Simulation summary

With r2SCAN+rVV10, we obtain for the NH3/α-Al2O3(1-102) adsorption system, bare surface (coverage 0.82 × 10¹⁴ cm⁻², molecular state) a deformation energy of the surface of 0.31 eV, an adsorbate strain energy (distortion/interaction analysis) of 0.02 eV, an interaction energy of the strained adsorbate and surface in the distortion/interaction analysis of -2.09 eV, a nonlocal vdW term of the adsorption energy of -0.15 eV, a change in zero-point vibrational energy on adsorption of 0.14 eV and a largest harmonic wavenumber of the adsorbed species of 3576 cm^-1. With r2SCAN+rVV10, we obtain for SiMe3(NHSiMe3) adsorbed on Ru(0001), with a full layer of H in fcc hollows (coverage 0.99 × 10¹⁴ cm⁻², molecular state) a deformation energy of the surface of 0.00 eV, an adsorbate strain energy (distortion/interaction analysis) of 0.05 eV, an interaction energy of the strained adsorbate and surface in the distortion/interaction analysis of -0.68 eV and a nonlocal vdW term of the adsorption energy of -0.58 eV. With r2SCAN+rVV10, we obtain for W(NtBu)2(NMe2)2 adsorbed on amorphous SiO2 with 4.1 OH per nm² (coverage 0.34 × 10¹⁴ cm⁻², molecular state) (remark: one small patch, and a learned potential made the glass; the surface is metastable, as it has a lower form) a deformation energy of the surface of 0.17 eV, an adsorbate strain energy (distortion/interaction analysis) of 0.19 eV, an interaction energy of the strained adsorbate and surface in the distortion/interaction analysis of -1.66 eV and a nonlocal vdW term of the adsorption energy of -0.59 eV. Calculations on thiophene adsorbed on Si(100)-(2×1), with one H on each dimer atom (coverage 0.85 × 10¹⁴ cm⁻², molecular state) with r2SCAN+rVV10 yield a deformation energy of the surface of 0.01 eV, an adsorbate strain energy (distortion/interaction analysis) of 0.00 eV, an interaction energy of the strained adsorbate and surface in the distortion/interaction analysis of -0.30 eV and a nonlocal vdW term of the adsorption energy of -0.22 eV. With r2SCAN+rVV10, we obtain for Pt(MeCp)Me3 adsorbed on fluorinated monoclinic HfO2(-111), with 18.3 F per nm² (coverage 0.76 per nm², intact) (remark: the surface is metastable, as it has a lower form; a bond of the surface opens) a deformation energy of the surface of 0.26 eV, an adsorbate strain energy (distortion/interaction analysis) of 0.04 eV, an interaction energy of the strained adsorbate and surface in the distortion/interaction analysis of -1.06 eV and a nonlocal vdW term of the adsorption energy of -0.53 eV. Calculations on SiH4 adsorbed on β-Si3N4(0001) with 6.0 OH and 6.0 NH per nm² (coverage 0.67 per nm², intact) with r2SCAN+rVV10 (remark: the surface is metastable, as it has a lower form) yield a deformation energy of the surface of 0.01 eV, an adsorbate strain energy (distortion/interaction analysis) of 0.00 eV, an interaction energy of the strained adsorbate and surface in the distortion/interaction analysis of -0.29 eV, a nonlocal vdW term of the adsorption energy of -0.17 eV, a change in zero-point vibrational energy on adsorption of 0.05 eV and a largest harmonic wavenumber of the adsorbed species of 2248 cm^-1. Calculations on AsH3 adsorbed on bare rutile TiO2(110) (coverage 0.87 per nm², intact) with r2SCAN+rVV10 yield a deformation energy of the surface of 0.12 eV, an adsorbate strain energy (distortion/interaction analysis) of 0.06 eV, an interaction energy of the strained adsorbate and surface in the distortion/interaction analysis of -0.86 eV, a nonlocal vdW term of the adsorption energy of -0.22 eV, a change in zero-point vibrational energy on adsorption of 0.06 eV and a largest harmonic wavenumber of the adsorbed species of 2267 cm^-1. Calculations on BH3/Cu(111), clean surface (coverage 1.14 × 10¹⁴ cm⁻², molecular state) with r2SCAN+rVV10 yield a deformation energy of the surface of 0.07 eV, an adsorbate strain energy (distortion/interaction analysis) of 0.73 eV, an interaction energy of the strained adsorbate and surface in the distortion/interaction analysis of -2.49 eV, a nonlocal vdW term of the adsorption energy of -0.19 eV, a change in zero-point vibrational energy on adsorption of 0.04 eV and a largest harmonic wavenumber of the adsorbed species of 2266 cm^-1.